First-principles data

PET-MAD, in a cluster expansion on structures that the potential relaxed and DFT didn't predicts that hexagonal Hf3Zr3RhIn2 (P-62m) (pair: Hf Zr) has a disordering temperature from a cluster expansion fitted to a machine-learning potential of 530 K, a temperature of complete disorder from a cluster expansion fitted to a machine-learned potential of 3720 K, an antisite fraction at 1000 K from an MLIP-based cluster expansion of 32.3 % and a cluster-expansion ordering energy based on a machine-learned interatomic potential of 21 meV/atom.